According to GGA-PBEsol, RuTcZrSc in F-43m has a volumetric mass density of 8.42 g/cm³, a ΔE vs. competing phases of 77 meV atom⁻¹ and a density of states at the Fermi level of 1.22 per eV per atom.
At the r²SCAN level, Nb₃TiO₆ in R-3 shows a volumetric mass density of 5.37 g/cm³, a ΔE vs. competing phases of -53 meV atom⁻¹ and a cohesive energy (E_coh) of 6.87 eV atom⁻¹.